## inverse perovskite Sc3InC, at the r2SCAN equilibrium geometry
GGA-PBEsol results
remark: its Fermi surface is small, so slight doping could change this greatly
G/A (ballistic) across (001): 0.0319 ×10¹⁵ S/m²
G/A (ballistic) across (110): 0.0288 ×10¹⁵ S/m²
G/A (ballistic) across (111): 0.0295 ×10¹⁵ S/m²